DFT results

rev-vdW-DF2//r²SCAN+rVV10 run on beta-Si3N4 (0001) with 6.0 OH and 6.0 NH groups per nm², reaction O-H* + Mo(MeCp)(CO)2(NO) → O-Mo(CO)2(NO)* + MeCpH (Mo(MeCp)(CO)2(NO) = dicarbonyl(methylcyclopentadienyl)(nitrosyl)molybdenum), lateral cell area: 1.50 nm² (remark: not checked against measurements; the slab has a lower form) finished: reaction energy to the fully separated products, referenced to the separated reactants = 1.00 eV
r²SCAN+rVV10//rev-vdW-DF2 run on reaction Co(iPr-amd)* → Co(CH3CH(CH2)NC(CH3)NCH(CH3)CH3)* + H* on Co/Si-terminated CoSi(100), iPr-amd: N,N'-diisopropylacetamidinate (remark: this method puts whole depositions too far uphill; the energy of spin polarization is rev-vdW-DF2's; the slab's lower magnetic state isn't used) finished: ΔEr (each adsorbed species calculated separately) = -0.02 eV
r²SCAN+rVV10//rev-vdW-DF2 run on Mo–acac bond cleavage in Mo(acac)2 adsorbed on Mo(321) yielding surface-bound Mo(acac) and acac fragments, acac: acetylacetonate (remark: this method puts whole depositions too far uphill) finished: ΔEr (each adsorbed species calculated separately) = -0.92 eV
optB88-vdW//rev-vdW-DF2 run on reaction TiI4* + SiH3* → TiI3* + SiH3I* on Si/Ti-terminated C54-TiSi2(131) (axes a < b < c) (remark: this method puts whole depositions too far uphill) finished: ΔEr (each adsorbed species calculated separately) = 0.43 eV